crystal	system	theory	remark	relative energy (wurtzite film = 0) [meV per formula unit]
GaN in the flat-layer P6_3/mmc-type hexagonal structure (planarity imposed), with Mg on 16.7% and Hf on 16.7% of cation sites	in-plane lattice fixed to that of wurtzite (0001) at -2% biaxial strain, one Ga32Mg8Hf8N48 special quasirandom structure	r²SCAN	not checked against measurements	455.9
In-doped layered hexagonal GaN (8.33% of cation sites, layers held flat)	in-plane lattice fixed to that of wurtzite (0001) at +2% biaxial strain, one Ga44In4N48 special quasirandom structure	GGA-PBEsol	not checked against measurements	450.4
layered hexagonal (held flat) GaN with Ca on 8.33% of the cation sites and Zr on 8.33% of the cation sites	clamped to the wurtzite phase's (0001) plane at 0% biaxial strain, one quasi-random Ga40Ca4Zr4N48 cell	r²SCAN	not checked against measurements	431.4
layered hexagonal (held flat) GaN with Ca on 16.7% of the cation sites and Ti on 16.7% of the cation sites	clamped to the wurtzite phase's (0001) plane at 0% biaxial strain, one quasi-random Ga32Ca8Ti8N48 cell	r2SCAN+rVV10	not checked against measurements	380.0
layered hexagonal (held flat) AlN with O on 6.25% of anion sites and compensating vacancies on 2.08% of cation sites	clamped to the wurtzite phase's (0001) plane at -3% biaxial strain, Al47N45O3 cell	r²SCAN	not checked against measurements	655.1
zirconium-doped, cation-deficient AlN, hexagonal BN-like polymorph with planarity enforced, 6.25% dopant and 2.08% compensating vacancies on cation sites	in-plane lattice fixed to that of wurtzite (0001) at -2% biaxial strain, one Al44Zr3N48 special quasirandom structure	r2SCAN+rVV10	not checked against measurements	471.9
layered hexagonal (held flat) AlN with Ca on 8.33% of the cation sites and Zr on 8.33% of the cation sites	clamped to the wurtzite phase's (0001) plane at -1% biaxial strain, one quasi-random Al40Ca4Zr4N48 cell	HSE06 on r2SCAN+rVV10 geometries	not checked against measurements	426.6
Gd-doped layered hexagonal GaN (33.3% of cation sites, layers held flat)	in-plane lattice fixed to that of wurtzite (0001) at 0% biaxial strain, one Ga32Gd16N48 special quasirandom structure	DFT-LDA	not checked against measurements	349.9
AlN in the flat-layer P6_3/mmc-type hexagonal structure (planarity imposed), with Ca on 16.7% and Hf on 16.7% of cation sites	in-plane lattice fixed to that of wurtzite (0001) at 0% biaxial strain, one Al32Ca8Hf8N48 special quasirandom structure	r²SCAN	not checked against measurements	321.1
GaN in the flat-layer P6_3/mmc-type hexagonal structure (planarity imposed), with Zn on 16.7% and Ti on 16.7% of cation sites	in-plane lattice fixed to that of wurtzite (0001) at -2% biaxial strain, one Ga32Zn8Ti8N48 special quasirandom structure	GGA-PBEsol	not checked against measurements	489.4
AlN in the flat-layer P6_3/mmc-type hexagonal structure (planarity imposed), with Mg on 8.33% and Si on 8.33% of cation sites	in-plane lattice fixed to that of wurtzite (0001) at -2% biaxial strain, one Al40Mg4Si4N48 special quasirandom structure	HSE06 on r2SCAN+rVV10 geometries	not checked against measurements	577.1
layered hexagonal (held flat) AlN with Hf on 6.25% of the cation sites and compensating vacancies on 2.08% of the cation sites	clamped to the wurtzite phase's (0001) plane at 0% biaxial strain, one quasi-random Al44Hf3N48 cell	GGA-PBEsol	not checked against measurements	316.8
Be-doped layered hexagonal ZnO (8.33% of cation sites, layers held flat)	in-plane lattice fixed to that of wurtzite (0001) at -3% biaxial strain, one Zn44Be4O48 special quasirandom structure	HSE06 on r2SCAN+rVV10 geometries	not checked against measurements	328.4
Y-doped layered hexagonal AlN (8.33% of cation sites, layers held flat)	in-plane lattice fixed to that of wurtzite (0001) at -2% biaxial strain, one Al44Y4N48 special quasirandom structure	r²SCAN	not checked against measurements	567.0
layered hexagonal (held flat) GaN with Mg on 16.7% of the cation sites and Si on 16.7% of the cation sites	clamped to the wurtzite phase's (0001) plane at +2% biaxial strain, one quasi-random Ga32Mg8Si8N48 cell	GGA-PBEsol	not checked against measurements	405.1
layered hexagonal (held flat) AlN with Ca on 8.33% of the cation sites and Ti on 8.33% of the cation sites	clamped to the wurtzite phase's (0001) plane at +1% biaxial strain, one quasi-random Al40Ca4Ti4N48 cell	r²SCAN	not checked against measurements	304.6
AlN in the flat-layer P6_3/mmc-type hexagonal structure (planarity imposed), with Mg on 16.7% and Hf on 16.7% of cation sites	in-plane lattice fixed to that of wurtzite (0001) at -3% biaxial strain, one Al32Mg8Hf8N48 special quasirandom structure	DFT-LDA	not checked against measurements	453.9